DFT results

HSE06 predicts that Ba2V3O9 in P21 (+1% (001) biaxial strain) has a total magnetic moment per atom of 0.1 Bohr magnetons per atom. PBEsol predicts that Cs4TlBr5 in I4 (+1% biaxial strain in the (001) plane, other dimensions held) (remark: without LO-TO splitting) has a maximum zone-center phonon frequency (no LO-TO splitting) of 81 cm⁻¹. r²SCAN predicts that V5Mo in P-3m1 (+1.2% (0001) biaxial strain) (remark: doubtful) has a strain-induced change in total energy of 1.571 meV per atom. r²SCAN gives CuAl7 in Cmmm a theoretical E_gap of 0.0 eV.